DFT results

At the BLYP level, a (10-10) slab of Hf1 Mn1 Sb2 in P-3m1 (slab thickness = 13.7 Å) shows a calculated band gap E_g of 0.0 eV.
At the optB86b-vdW level, a neutral H interstitial in K2LiBO3 in C2 (28-atom cell) shows a net spin magnetic moment per cell of 1 μB and a largest atomic spin magnetic moment of 0.126 μB.
At the DFT-PBEsol level, Ba1 Ca1 P2 Sn1 in Cmc21 shows a hole effective mass (harmonic mean over directions) of 0.332 m_e.
At the r2SCAN+D4 level, the (100) surface of CdHg2Zn2Se5 in I-4m2 (6.3 Å film) shows an E_vac − E_CBM of 4.2 eV.
According to TM, a sheet of Ta2Cr2O11 in R-3m (2 layers) has an IP of 8.4 eV.
According to MACE-MPA-0 (machine-learned potential), Co2 Fe6 Ni1 Pd3 in P4mm has an elastic stiffness coefficient c44 of 105.0 GPa and a Poisson's ratio ν_H in the Hill approximation of 0.325.
According to SevenNet-l3i5 (machine-learned potential), Ac1 O6 Os1 Rb2 in Fm-3m has a K_0 of 93 GPa.
According to MACE-MPA-0+D3(BJ) (machine-learned potential), Y2SSe2 in R3m has an atomic volume of 27 Å3/atom.